Simulation summary

r²SCAN gives La5Si3N9 (space group Cmce) an average electron effective mass of 1.80 m_0.